DFT results

Mg5CaO6(131) in C2/m, No. 12 by G₀W₀@r2SCAN, with the vacuum from r2SCAN → EA (G0W0, most stable surface) -0.82 eV, E_vac − E_VBM (G0W0, lowest-energy surface) 6.78 eV